Simulation summary

[r2SCAN meta-GGA] ZrAuGa (P63mc, No. 186): formation energy = -0.70 eV per atom
[PET-OMat-S (machine-learned potential)] Ba3SrBr4I4 (I4mm): highest zone-centre vibration of the computed cell = 133.7 cm⁻¹, energy of mixing from BaBrI and SrBrI in the P4/nmm structure = 3.246 meV/atom
[r2SCAN meta-GGA] CdInGaSe2Te2 (C2, No. 5), uniaxial [001] strain of +2.4%: energy relative to the unstrained cell = 1.623 meV/atom, uniaxial stress, positive in tension = 0.701 GPa
[r2SCAN meta-GGA] In3Ga3N2P2As2 (P1): formation energy = -0.22 eV per atom